First-principles data

[r2SCAN meta-GGA] (0 0 1)-oriented ScPtAl surface in Pnma, Sc-terminated, with Pt beneath: E_vac − EF = 3.59 eV
[r2SCAN meta-GGA] (1 0 1)-oriented Mg3Ag4 surface in I4/mmm, Ag-terminated, with Ag and Mg beneath: E_vac − EF = 3.92 eV
[r²SCAN+rVV10] hexagonal cadmium telluride: E_form = -0.51 eV/atom; vs measured: CdTe (zincblende, F-43m): formation enthalpy -0.479 eV/atom
[r²SCAN with HSE06 band edges] ordered Cd0.5Zn0.5SiP2 in I-4, P-site O, growth conditions most conducive to defect formation: formation energy at the VBM for charge state +1 = 0.97 eV, formation energy at the VBM for charge state 0 = 2.83 eV, formation energy at the VBM for charge state -1 = 4.08 eV
[r²SCAN with HSE06 band edges] Lu2Ti4O11 in C2/c, Ti vacancy, 8f position, fractional coordinates 0.03, 0.48, 0.4, synthesis conditions most favouring the defect: formation energy for EF in the middle of the band gap = 4.23 eV
[HSE06 hybrid DFT] c-silicon, complex of a substitutional In atom and a substitutional B atom (remark: shallow levels aren't counted): highest stable charge state = 0 e, most negative thermodynamically stable charge state = -2 e
[r2SCAN meta-GGA] ordered Hf0.25Zr0.75O2 in P1: E_form = -3.74 eV/atom
[r²SCAN with HSE06 band edges] marcasite FeS2 in Pnnm, Se on S's site, in the growth that favours it most: formation energy for EF in the middle of the band gap = 0.25 eV